Simulation summary

Formula, Symmetry, System, Theory, Remark, Result, measured
IrSiGe, "Pmn2_1, No. 31", -, DFT (LDA), -, average DOS within approximately ±0.2 eV of the Fermi level 0.330 states/eV per atom, -
GaAl3P2Bi2, "R3m, No. 160", "(0001) biaxial strain, ε = -1.5%", DFT-r2SCAN, -, volume per atom 25.3 Å3/atom, -
Mg3Al, "Fmmm, No. 69", -, rev-vdW-DF2, -, volume per atom 20.9 Å3/atom, -
In3GaAsP3, "Pm, No. 6", -, DFT-PBEsol, -, calculated bandgap 0.39 eV, -
Ti2Sn, P63/mmc, -, r²SCAN+SOC, "doubtful: the average over energy may be far from the value at the Fermi level itself, and can even change the other way", average DOS within approximately ±0.2 eV of the Fermi level 0.472 states/eV per atom, -
V6Pd2CuAu, "Amm2, No. 38", -2% strain applied along the [001] axis, DFT-HSE06, -, average DOS within approximately ±0.2 eV of the Fermi level 0.543 states/eV per atom; ΔE vs. the undeformed cell 1.722 meV per atom; uniaxial tensile stress (negative in compression) -1.962 GPa, -
InAl4BAs6, P3m1, -, DFT-PBEsol, -, ΔH_f -0.19 eV/atom, -
SnGeSeTe, "P4mm, No. 99", -, WC, -, calculated bandgap 0.18 eV, -
PtAuAgZn, "P4mm, No. 99", -, DFT-HSE06, -, ΔH_f -0.31 eV/atom, -
Ge2C3, R3m, -, DFT-HSE06, -, volume per atom 10.7 Å3/atom, -
CsZnP, "P-6m2, No. 187", -, DFT-r2SCAN, -, hole effective mass m_h* harmonically averaged over directions 0.260 m_0, -
GaAl3SbAs3, R3m, -1.2% uniaxial strain along [1-100], PET-OMAD-S (machine-learned potential), -, frequency of the lowest Γ-point optical mode (negative values denote imaginary frequencies) 42.64 cm-1, -
CaO, -, -3% strain applied along the [110] axis, DFT (LDA), -, ΔE vs. the undeformed cell 8.210 meV per atom; uniaxial tensile stress (negative in compression) -6.650 GPa, -
Li2SrPbSb2, "P-3m1, No. 164", -, DFT-HSE06, -, calculated bandgap 0.94 eV, -
Mg2Zn4SeS4Te, P3, -, DFT-PBEsol, -, ε(0) 9.1, -
MgScNO, "P4/mmm, No. 123", -1.2% strain applied along the [001] axis, TASK, -, calculated bandgap 1.76 eV, -
ScAlCl6, "C2, No. 5", -, r²SCAN+D3(BJ), -, frequency of the lowest Γ-point optical mode (negative values denote imaginary frequencies) 91.71 cm-1, -
Zr2Pd3Si, "R-3m, No. 166", -, PBEsol+SOC, -, calculated bandgap 0.00 eV, -
Cs2AuAs, "Cmcm, No. 63", "ε_biax = +1.5% in the (001) plane, all other strains zero", DD-RSH-CAM, -, calculated bandgap 1.87 eV, -
Ga2NAs, P-4m2, +3% shear strain between [110] and [001], SCAN0, -, calculated bandgap 1.39 eV, -
La3Au3BiSbPH3, "R3, No. 146", -, rMS-RPBEl, -, ΔH_f -0.74 eV/atom, -
RbPTe3, Immm, -, DFT-PBEsol, without LO-TO splitting, highest optical phonon frequency at Γ 316 cm-1, -
LaYCdZn, P4mm, -, DFT-r2SCAN, -, ρ 6.425 g/cm³; mean nearest-neighbour (NN) spacing 3.149 angstrom; lattice parameter along the a axis 3.687 angstrom; length of lattice vector c 7.710 angstrom; average nearest-neighbor distance at the 13-coordinate Cd site 3.453 angstrom, -
ZnIn2, I4/mcm, -, DFT-r2SCAN, -, "average DOS within approximately ±0.2 eV of the Fermi level 0.354 states/eV per atom; isotropically averaged Drude plasma energy 8.746 eV; ω_p (basal plane) 8.567 eV; Drude plasma energy ħω_p along the c axis 9.093 eV; bulk resistivity × MFP, directional mean 9.231 10⁻¹⁶ Ω m²; basal-plane resistivity scaling figure of merit (ρ_0λ) 9.737 10⁻¹⁶ Ω m²", -
Mg2Ge2PBi3, C2, +6.75% shear strain between [001] and [010], DFT-HSE06, -, calculated bandgap 0.24 eV, -
KGaGeSe4, I-4, -, DFT-HSE06, -, calculated bandgap 3.09 eV, KGaGeSe4 (monoclinic): band gap = 2.32 eV
RuIr2, "P-3m1, No. 164", -, optB88-vdW, -, average DOS within approximately ±0.2 eV of the Fermi level 0.917 states/eV per atom; average band velocity magnitude at E_F 6.422 10⁵ m/s, -
CaOF, C2/m, -, DD-RSH-CAM, -, calculated bandgap 9.01 eV, -
NaBaAs, "P6_3/mmc, No. 194", -, DFT (LDA), doubtful: it includes the strain energy of another functional's geometry, ΔH_f -0.88 eV/atom, -
GaAsS4, I-4, -, DFT-r2SCAN, -, ΔH_f -0.37 eV/atom, -
Li3VS3Se, "R3m, No. 160", -, r²SCAN+SOC, -, ΔH_f -1.24 eV/atom, -
LaLu3S4TeSe, "P1, No. 1", -, DFT-r2SCAN, -, ΔH_f -2.19 eV/atom, -